{"formula": "MnP-type palladium monosilicide", "case": "(100) face, slab thickness = 11.1 Å", "xc": "DFT-PBE", "density of states within about 0.2 eV of the Fermi level [states/eV per atom]": 0.367}
{"formula": "HfP (hafnium phosphide)", "sg": "Fm-3m", "case": "(001) face, slab thickness = 15.7 Å", "xc": "DFT (LDA)", "work function [eV]": 3.98}
{"formula": "breithauptite (NiSb)", "sg": "P63/mmc", "case": "neutral Sb vacancy, 48-atom cell", "xc": "DFT-PBE", "mean outward shift of the defect site's first shell of neighbours [Å]": 0.049, "largest shift of a host atom [Å]": 0.105}
{"formula": "B2 CoTi", "sg": "Pm-3m", "case": "(110) face, slab thickness = 16.9 Å", "xc": "MEAM (force field)", "surface energy [J/m2]": 2.78}